First-principles data

| formula | case | functional | result |
|---|---|---|---|
| GaN in the flat-layer P6_3/mmc-type hexagonal structure (planarity imposed), with Be on 8.33% and Zr on 8.33% of cation sites | fully relaxed Ga<sub>40</sub>Be<sub>4</sub>Zr<sub>4</sub>N<sub>48</sub> supercell, one special quasi-random structure | r2SCAN+rVV10 | effective coordination number of Ga 3.5; mean bond length of Ga 1.939 Å; effective coordination number of Be 3.0; mean bond length of Be 1.756 Å; effective coordination number of Zr 4.2; mean bond length of Zr 2.063 Å |
| Ca/Sn co-doped rocksalt GaN with 8.33% Ca and 8.33% Sn on the cation sites | fully relaxed Ga<sub>40</sub>Ca<sub>4</sub>Sn<sub>4</sub>N<sub>48</sub> supercell, one special quasi-random structure | r2SCAN+rVV10 | effective coordination number of Ga 5.6; mean bond length of Ga 2.110 Å; effective coordination number of Sn 5.9; mean bond length of Sn 2.170 Å; effective coordination number of Ca 5.9; mean bond length of Ca 2.329 Å |
| Hf<sub>0.5</sub>Zr<sub>0.5</sub>O<sub>2</sub> (polar orthorhombic, No. 29) doped with Ga and P on 3.12% and 3.12% of the cation sites respectively | fully relaxed Hf<sub>15</sub>Zr<sub>15</sub>GaPO<sub>64</sub> supercell, one special quasi-random structure | r2SCAN+rVV10 | effective coordination number of Ga 5.0; mean bond length of Ga 1.992 Å; effective coordination number of Hf 6.5; mean bond length of Hf 2.119 Å; effective coordination number of Zr 6.5; mean bond length of Zr 2.138 Å |
| P42/nmc tetragonal ZrO<sub>2</sub> containing 3.12% gallium and 3.12% vanadium on the metal sites | fully relaxed Zr<sub>30</sub>GaVO<sub>64</sub> supercell, one special quasi-random structure | r2SCAN+rVV10 | effective coordination number of Ga 4.1; mean bond length of Ga 1.909 Å; effective coordination number of Zr 6.6; mean bond length of Zr 2.146 Å; effective coordination number of V 4.0; mean bond length of V 1.745 Å |
| GaN in the flat-layer P6_3/mmc-type hexagonal structure (planarity imposed), with Be on 12.5% and Ge on 12.5% of cation sites | fully relaxed Ga<sub>36</sub>Be<sub>6</sub>Ge<sub>6</sub>N<sub>48</sub> supercell, one special quasi-random structure | r2SCAN+rVV10 | effective coordination number of Ga 3.4; mean bond length of Ga 1.919 Å; effective coordination number of Ge 3.6; mean bond length of Ge 1.870 Å; effective coordination number of Be 3.0; mean bond length of Be 1.740 Å |
| GaN in the flat-layer P6_3/mmc-type hexagonal structure (planarity imposed), with Mg on 4.17% and Sn on 4.17% of cation sites | fully relaxed Ga<sub>44</sub>Mg<sub>2</sub>Sn<sub>2</sub>N<sub>48</sub> supercell, one special quasi-random structure | r2SCAN+rVV10 | effective coordination number of Ga 3.5; mean bond length of Ga 1.940 Å; effective coordination number of Mg 4.1; mean bond length of Mg 2.076 Å; effective coordination number of Sn 4.5; mean bond length of Sn 2.079 Å |
| zinc blende GaN with Ca on 12.5% of the cation sites and Ge on 12.5% of the cation sites | stress-free, one quasi-random Ga36Ca6Ge6N48 cell | r2SCAN+rVV10 | effective coordination number of Ga 3.9; mean bond length of Ga 1.952 Å; effective coordination number of Ge 3.9; mean bond length of Ge 1.880 Å; effective coordination number of Ca 4.0; mean bond length of Ca 2.244 Å |
| Zn/Mo co-doped rocksalt GaN with 37.5% Zn and 12.5% Mo on the cation sites | fully relaxed Ga<sub>24</sub>Zn<sub>18</sub>Mo<sub>6</sub>N<sub>48</sub> supercell, one special quasi-random structure | r2SCAN+rVV10 | effective coordination number of Ga 5.2; mean bond length of Ga 2.079 Å; effective coordination number of Zn 5.3; mean bond length of Zn 2.172 Å; effective coordination number of Mo 4.2; mean bond length of Mo 1.935 Å |
| Ca/Ge co-doped rocksalt GaN with 25% Ca and 25% Ge on the cation sites | fully relaxed Ga<sub>24</sub>Ca<sub>12</sub>Ge<sub>12</sub>N<sub>48</sub> supercell, one special quasi-random structure | r2SCAN+rVV10 | effective coordination number of Ga 4.2; mean bond length of Ga 2.030 Å; effective coordination number of Ge 4.5; mean bond length of Ge 1.972 Å; effective coordination number of Ca 5.7; mean bond length of Ca 2.401 Å |